DFT results

We ran DFT (r2SCAN) on CuZn2 [Cmcm] and found that its resistivity times mean free path along worst axis is 8.41 ×10⁻¹⁶ Ω m².

We ran DFT (r2SCAN) on SrMnRuAs2 [I-4m2] and found that its magnetic moment is 0.00 μB per atom.